MoCr2B4 (space group Immm); r2SCAN meta-GGA; Bader volume averaged over Mo sites: 11.3 Å^3; Bader volume averaged over Cr sites: 9.1 Å^3; Bader volume averaged over B sites: 7.9 Å^3
Cu3AgAl2 (space group C2/c); r2SCAN meta-GGA; Bader volume averaged over Cu sites: 14.2 Å^3; Bader volume averaged over Ag sites: 19.6 Å^3; Bader volume averaged over Al sites: 9.0 Å^3
triclinic SbI2F6 (space group P-1); r2SCAN+rVV10; Bader volume averaged over Sb sites: 8.2 Å^3; Bader volume averaged over I sites: 35.4 Å^3; Bader volume averaged over F sites: 15.8 Å^3
monoclinic Ba2Ta6O15(SeO3)2 (space group C2/m); r2SCAN meta-GGA; Bader volume averaged over Ba sites: 24.0 Å^3; Bader volume averaged over Ta sites: 9.3 Å^3; Bader volume averaged over Se sites: 14.3 Å^3; Bader volume averaged over O sites: 14.8 Å^3
rhombohedral La8PtAs3Te4 (space group R-3m); r2SCAN+rVV10; Bader volume averaged over La sites: 23.7 Å^3; Bader volume averaged over Pt sites: 37.0 Å^3; Bader volume averaged over As sites: 35.8 Å^3; Bader volume averaged over Te sites: 42.6 Å^3
orthorhombic LuNiAl2 (space group Cmcm); r2SCAN meta-GGA; Bader volume averaged over Lu sites: 15.3 Å^3; Bader volume averaged over Ni sites: 26.2 Å^3; Bader volume averaged over Al sites: 12.7 Å^3
trigonal PuMgBe2H8 (space group P-3); r2SCAN meta-GGA; Bader volume averaged over Pu sites: 21.1 Å^3; Bader volume averaged over Mg sites: 5.8 Å^3; Bader volume averaged over Be sites: 2.1 Å^3; Bader volume averaged over H sites: 10.2 Å^3
Ti3Pd2Pt3 (space group Immm); r2SCAN meta-GGA; Bader volume averaged over Ti sites: 9.2 Å^3; Bader volume averaged over Pd sites: 16.3 Å^3; Bader volume averaged over Pt sites: 20.8 Å^3
orthorhombic KAuSe (space group Cmcm); r2SCAN+rVV10; Bader volume averaged over K sites: 21.1 Å^3; Bader volume averaged over Au sites: 31.2 Å^3; Bader volume averaged over Se sites: 33.3 Å^3
(H3O)2H2P2O6 (space group Pccn); r2SCAN+rVV10; Bader volume averaged over H sites: 1.3 Å^3; Bader volume averaged over P sites: 5.7 Å^3; Bader volume averaged over O sites: 18.2 Å^3
tetragonal Ba4Sc3O10 (space group I4/mmm); r2SCAN meta-GGA; Bader volume averaged over Ba sites: 23.3 Å^3; Bader volume averaged over Sc sites: 8.1 Å^3; Bader volume averaged over O sites: 14.5 Å^3
tetragonal SrRu2Sn2B (space group P4/mmm); r2SCAN meta-GGA; Bader volume averaged over Sr sites: 18.6 Å^3; Bader volume averaged over Ru sites: 18.4 Å^3; Bader volume averaged over Sn sites: 24.4 Å^3; Bader volume averaged over B sites: 10.3 Å^3
tetragonal YOsPO (space group P4/nmm); r2SCAN meta-GGA; Bader volume averaged over Y sites: 13.3 Å^3; Bader volume averaged over Os sites: 18.4 Å^3; Bader volume averaged over P sites: 17.9 Å^3; Bader volume averaged over O sites: 13.1 Å^3
cubic InNbF6 (space group Fm-3m); r2SCAN meta-GGA; Bader volume averaged over In sites: 31.5 Å^3; Bader volume averaged over Nb sites: 8.5 Å^3; Bader volume averaged over F sites: 17.3 Å^3
orthorhombic La6N3S4Cl (space group Pnma); r2SCAN meta-GGA; Bader volume averaged over La sites: 21.6 Å^3; Bader volume averaged over N sites: 18.7 Å^3; Bader volume averaged over S sites: 30.3 Å^3; Bader volume averaged over Cl sites: 26.7 Å^3
trigonal Ba3PuRe2N8 (space group P-3m1); r2SCAN meta-GGA; Bader volume averaged over Ba sites: 24.8 Å^3; Bader volume averaged over Pu sites: 16.3 Å^3; Bader volume averaged over Re sites: 12.7 Å^3; Bader volume averaged over N sites: 16.6 Å^3
orthorhombic Y3Mg4Pd4 (space group Immm); r2SCAN meta-GGA; Bader volume averaged over Y sites: 17.1 Å^3; Bader volume averaged over Mg sites: 7.6 Å^3; Bader volume averaged over Pd sites: 37.6 Å^3
monoclinic Zr2MnGe2 (space group C2/m); r2SCAN meta-GGA; Bader volume averaged over Zr sites: 16.1 Å^3; Bader volume averaged over Mn sites: 14.1 Å^3; Bader volume averaged over Ge sites: 21.4 Å^3
orthorhombic Sc7Co2S2 (space group Imm2); r2SCAN meta-GGA; Bader volume averaged over Sc sites: 13.1 Å^3; Bader volume averaged over Co sites: 30.0 Å^3; Bader volume averaged over S sites: 25.3 Å^3
RbNb3O6(TeO3)2 (space group Pbcm); r2SCAN meta-GGA; Bader volume averaged over Rb sites: 24.4 Å^3; Bader volume averaged over Nb sites: 9.2 Å^3; Bader volume averaged over Te sites: 18.3 Å^3; Bader volume averaged over O sites: 14.7 Å^3
orthorhombic iron(III) metaphosphate (space group P2_12_12_1); r2SCAN+U; Bader volume averaged over Fe sites: 7.5 Å^3; Bader volume averaged over P sites: 2.8 Å^3; Bader volume averaged over O sites: 15.2 Å^3
ZrMnAs (space group P-62m); r2SCAN meta-GGA; Bader volume averaged over Zr sites: 14.9 Å^3; Bader volume averaged over Mn sites: 13.7 Å^3; Bader volume averaged over As sites: 21.6 Å^3
Mn3Ta2O8 (space group I41/a); r2SCAN+U; Bader volume averaged over Mn sites: 10.7 Å^3; Bader volume averaged over Ta sites: 9.1 Å^3; Bader volume averaged over O sites: 13.2 Å^3
trigonal NiGaTeO6 (space group P-31c); r2SCAN+U; Bader volume averaged over Ni sites: 9.0 Å^3; Bader volume averaged over Ga sites: 6.9 Å^3; Bader volume averaged over Te sites: 8.5 Å^3; Bader volume averaged over O sites: 11.9 Å^3
rhombohedral Y3NbAl8 (space group R3m); r2SCAN meta-GGA; Bader volume averaged over Y sites: 16.4 Å^3; Bader volume averaged over Nb sites: 21.8 Å^3; Bader volume averaged over Al sites: 19.6 Å^3
rhombohedral Rb2ZrW3O12 (space group R-3m); r2SCAN meta-GGA; Bader volume averaged over Rb sites: 30.2 Å^3; Bader volume averaged over Zr sites: 10.0 Å^3; Bader volume averaged over W sites: 8.5 Å^3; Bader volume averaged over O sites: 15.4 Å^3
Hf3PdCu2Al3 (space group P-62m); r2SCAN meta-GGA; Bader volume averaged over Hf sites: 15.0 Å^3; Bader volume averaged over Pd sites: 28.4 Å^3; Bader volume averaged over Cu sites: 22.4 Å^3; Bader volume averaged over Al sites: 10.1 Å^3
monoclinic C5H11MnNO6 (space group Cc); r2SCAN+U+rVV10; Bader volume averaged over N sites: 11.1 Å^3; Bader volume averaged over H sites: 5.7 Å^3; Bader volume averaged over Mn sites: 10.1 Å^3; Bader volume averaged over C sites: 7.3 Å^3; Bader volume averaged over O sites: 16.4 Å^3
La4CoBiSb (space group Cmcm); r2SCAN+rVV10; Bader volume averaged over La sites: 25.5 Å^3; Bader volume averaged over Co sites: 19.6 Å^3; Bader volume averaged over Bi sites: 48.7 Å^3; Bader volume averaged over Sb sites: 48.1 Å^3
orthorhombic Sc2In3Ga3 (space group Pmmm); r2SCAN meta-GGA; Bader volume averaged over Sc sites: 12.3 Å^3; Bader volume averaged over In sites: 23.5 Å^3; Bader volume averaged over Ga sites: 21.3 Å^3
monoclinic IrCu7Zn3 (space group Cm); r2SCAN meta-GGA; Bader volume averaged over Ir sites: 18.0 Å^3; Bader volume averaged over Cu sites: 12.1 Å^3; Bader volume averaged over Zn sites: 12.6 Å^3
WMo2Te2Se4 (space group P3m1); r2SCAN+rVV10; Bader volume averaged over W sites: 16.0 Å^3; Bader volume averaged over Mo sites: 14.2 Å^3; Bader volume averaged over Te sites: 29.6 Å^3; Bader volume averaged over Se sites: 25.6 Å^3